Computed values

crystal & symmetry & case & theory & remark & energy of substitution [eV] \\
\hline
tetragonal SrZnBiF & P4/nmm & Ge_Bi, 1 in every 8 substituted & r²SCAN+rVV10+SOC & - & -0.20 \\
trigonal ordered Zr0.75Ti0.25Sb0.5As0.5 & P3m1 & Y_Zr (site 2 of 3), 1 in every 12 substituted & PBEsol & - & -0.34 \\
Ta3Sn & Pm-3n & Si substituting for Sn, 1 in 8 & r²SCAN+SOC & - & -0.82 \\
NbWSi2C4 & P3m1 & N substituting for C (next to 1 Si and 3 W), 1 in 16 & r²SCAN+D3(BJ)-ATM & - & -1.65 \\
phi-AgIn2 & I4/mcm & Na substituting for In, 1 in 16 & PET-MAD-S 1.6 (machine-learned potential) & - & -0.51 \\
CdI2-type SiS2 & P-3m1 & C_S, 1 in every 48 substituted & r²SCAN+D3(BJ) & - & 4.48 \\
tetragonal Nb3Si2 & P4/mbm & Sr_Nb (6-fold site), 1 in every 18 substituted & rev-vdW-DF2 & doubtful: it includes the strain energy of another functional's geometry & 2.85 \\
monoclinic ordered Cd0.375Zn0.625S0.625Se0.375 & Pm & P_Se (next to 3 Cd and 1 Zn), 1 in every 6 substituted & PBEsol & doubtful & 1.71 \\